Calculated properties

[ωB97M-V//ωB97X-D3(BJ)] the gas-phase dissociation Pt(CO)2(py)⁺ → Pt(CO)2 + pyridine⁺, py: pyridine (remark: not checked against measurements): dissociation energy at 0 K = 2.80 eV
[binary-encounter-Bethe (BEB) theory on G0W0 levels//ωB97X-D3(BJ)] gaseous n-C3F7, name: heptafluoropropyl radical (remark: not checked against measurements): electron-impact ionization rate coefficient (Maxwellian electrons, kT = 2 eV) = 4e-17 m³/s, electron-impact ionization rate coefficient (Maxwellian electrons, kT = 3 eV) = 5.1e-16 m³/s, electron-impact ionization rate coefficient (Maxwellian electrons, kT = 5 eV) = 5.5e-15 m³/s, electron-impact ionization rate coefficient (Maxwellian electrons, kT = 10 eV) = 4.6e-14 m³/s